Computed values

amorphous Ga-Zn oxide (Ga:Zn = 2:1), O atom (bonded to 1 Ga and 3 Zn; 3.96 Å from the defect) at interstitial H (charge -1; as a hydroxyl; nearest metals Zn at 2.3 Å, Ga at 2.4 Å, Ga at 2.5 Å, Ga at 2.7 Å and Ga at 2.8 Å); r²SCAN (remark: not checked against measurements; a learned potential made the glass; metals trap two of the electrons; includes a lasting rearrangement of the glass; without the cell's charged background, about 0.2 eV higher per unit of positive charge; with the core hole its sign may differ); initial-state oxygen 1s core-electron binding energy minus its mean value in the film without defects 0.21 eV; initial-state oxygen 1s core-electron binding energy minus that of the same atom without the defect 0.02 eV
amorphous In-Ga-Zn oxide (In:Ga:Zn = 1:4:1), O atom (bonded to 2 Ga and 1 Zn; 3.33 Å from the defect) at an O vacancy holding two H (charge +2; as one H on metal and a hydroxyl; the missing O was bonded to 2 Ga and 1 Zn; nearest metals Ga at 1.9 Å, Ga at 2.2 Å, Zn at 2.6 Å, Ga at 3.0 Å and Ga at 3.6 Å); r²SCAN (remark: not checked against measurements; a learned potential made the glass; without the cell's charged background, about 0.2 eV higher per unit of positive charge; with the core hole its sign may differ); initial-state oxygen 1s core-electron binding energy minus its mean value in the film without defects 0.54 eV; initial-state oxygen 1s core-electron binding energy minus that of the same atom without the defect 0.12 eV
amorphous In-Ga oxide (In:Ga = 1:2), O atom (bonded to 3 Ga; 3.44 Å from the defect) at an O vacancy (charge 0; the missing O was bonded to 1 In and 2 Ga; nearest metals In at 1.7 Å, Ga at 1.8 Å, Ga at 2.8 Å, Ga at 3.1 Å and In at 3.3 Å); r²SCAN (remark: not checked against measurements; a learned potential made the glass; includes a lasting rearrangement of the glass; with the core hole its sign may differ); initial-state oxygen 1s core-electron binding energy minus its mean value in the film without defects 0.29 eV; initial-state oxygen 1s core-electron binding energy minus that of the same atom without the defect 0.26 eV
amorphous oxide of Ga and Zn in the atomic ratio 1:5, O atom (bonded to 4 Zn; 3.24 Å from the defect) (the lower in shift of 2 such) at an O vacancy (charge 0; the missing O was bonded to 4 Zn; nearest metals Zn at 1.5 Å, Zn at 1.5 Å, Zn at 1.9 Å, Zn at 2.4 Å and Zn at 3.4 Å); r²SCAN (remark: not checked against measurements; a learned potential made the glass; with the core hole its sign may differ); initial-state oxygen 1s core-electron binding energy minus its mean value in the film without defects -0.53 eV; initial-state oxygen 1s core-electron binding energy minus that of the same atom without the defect -0.09 eV
amorphous oxide of Ga and Zn in the atomic ratio 1:1, O atom (bonded to 2 Ga and 2 Zn; 3.98 Å from the defect) at an O vacancy holding two H (charge +2; as one H on metal and a hydroxyl; the missing O was bonded to 2 Ga and 1 Zn; nearest metals Ga at 1.5 Å, Zn at 2.4 Å, Ga at 2.5 Å, Zn at 3.1 Å and Zn at 3.3 Å); r²SCAN (remark: not checked against measurements; a learned potential made the glass; without the cell's charged background, about 0.2 eV higher per unit of positive charge; with the core hole its sign may differ); initial-state oxygen 1s core-electron binding energy minus its mean value in the film without defects -0.36 eV; initial-state oxygen 1s core-electron binding energy minus that of the same atom without the defect 0.00 eV
amorphous oxide of In and Ga in the atomic ratio 2:1, O atom (bonded to 3 In and 1 Ga; 3.90 Å from the defect) at interstitial H (charge -1; as H on metal; nearest metals In at 1.8 Å, In at 2.0 Å, In at 3.0 Å, In at 3.4 Å and Ga at 3.5 Å); r²SCAN (remark: not checked against measurements; a learned potential made the glass; usually not the lowest form at this charge; includes a lasting rearrangement of the glass; without the cell's charged background, about 0.2 eV higher per unit of positive charge; with the core hole its sign may differ); initial-state oxygen 1s core-electron binding energy minus its mean value in the film without defects 0.45 eV; initial-state oxygen 1s core-electron binding energy minus that of the same atom without the defect 0.04 eV
amorphous oxide of In and Zn in the atomic ratio 5:1, O atom (bonded to 4 In; 2.73 Å from the defect) at interstitial H (charge -1; as H on metal; nearest metals In at 1.9 Å, In at 1.9 Å, In at 3.1 Å, In at 3.3 Å and Zn at 3.4 Å); r²SCAN (remark: not checked against measurements; a learned potential made the glass; usually not the lowest form at this charge; without the cell's charged background, about 0.2 eV higher per unit of positive charge; with the core hole its sign may differ); initial-state oxygen 1s core-electron binding energy minus its mean value in the film without defects 0.09 eV; initial-state oxygen 1s core-electron binding energy minus that of the same atom without the defect -0.17 eV
amorphous 3:2:1 indium-gallium-zinc oxide, O atom (bonded to 2 In and 1 Ga; 3.74 Å from the defect) at interstitial H (charge +1; as a hydroxyl; nearest metals Ga at 2.4 Å, In at 2.6 Å, Ga at 2.7 Å, Ga at 2.7 Å and In at 3.2 Å); r²SCAN (remark: not checked against measurements; a learned potential made the glass; without the cell's charged background, about 0.2 eV higher per unit of positive charge; with the core hole its sign may differ); initial-state oxygen 1s core-electron binding energy minus its mean value in the film without defects -0.62 eV; initial-state oxygen 1s core-electron binding energy minus that of the same atom without the defect 0.14 eV
amorphous oxide of In and Ga in the atomic ratio 3:1, O atom (bonded to 1 In and 2 Ga; 3.14 Å from the defect) at an O vacancy (charge +2; the missing O was bonded to 2 In and 1 Ga; nearest metals Ga at 2.0 Å, In at 2.5 Å, In at 3.0 Å, In at 3.2 Å and Ga at 3.4 Å); r²SCAN (remark: not checked against measurements; a learned potential made the glass; includes a lasting rearrangement of the glass; without the cell's charged background, about 0.2 eV higher per unit of positive charge; with the core hole its sign may differ); initial-state oxygen 1s core-electron binding energy minus its mean value in the film without defects -0.15 eV; initial-state oxygen 1s core-electron binding energy minus that of the same atom without the defect 0.00 eV
amorphous 1:3:2 indium-gallium-zinc oxide, O atom (bonded to 2 Ga and 1 Zn; 2.96 Å from the defect) at an O vacancy holding one H (charge +1; as H on metal; the missing O was bonded to 3 Ga; nearest metals Ga at 1.8 Å, Ga at 1.8 Å, Ga at 3.3 Å, Ga at 3.4 Å and Ga at 3.4 Å); r²SCAN (remark: not checked against measurements; a learned potential made the glass; without the cell's charged background, about 0.2 eV higher per unit of positive charge; with the core hole its sign may differ); initial-state oxygen 1s core-electron binding energy minus its mean value in the film without defects 0.28 eV; initial-state oxygen 1s core-electron binding energy minus that of the same atom without the defect 0.12 eV
amorphous oxide of In and Ga in the atomic ratio 1:1, O atom (bonded to 3 In and 1 Ga; 3.46 Å from the defect) at interstitial H (charge +1; as a hydroxyl; nearest metals Ga at 2.4 Å, Ga at 2.5 Å, In at 2.6 Å, In at 2.6 Å and In at 2.7 Å); r²SCAN (remark: not checked against measurements; a learned potential made the glass; without the cell's charged background, about 0.2 eV higher per unit of positive charge; with the core hole its sign may differ); initial-state oxygen 1s core-electron binding energy minus its mean value in the film without defects 0.04 eV; initial-state oxygen 1s core-electron binding energy minus that of the same atom without the defect 0.58 eV
a-InGaZnO4 obtained at a quenching rate of 3 K ps⁻¹, O atom (bonded to 2 Ga and 2 Zn; to 1 Ga and 2 Zn without the defect; 2.96 Å from the defect) at interstitial H (charge +1; as a hydroxyl; nearest metals Ga at 2.2 Å, Zn at 2.4 Å, Zn at 2.4 Å, Zn at 2.5 Å and In at 2.7 Å); r²SCAN (remark: not checked against measurements; a learned potential made the glass; without the cell's charged background, about 0.2 eV higher per unit of positive charge; with the core hole its sign may differ); initial-state oxygen 1s core-electron binding energy minus its mean value in the film without defects -0.12 eV; initial-state oxygen 1s core-electron binding energy minus that of the same atom without the defect 0.10 eV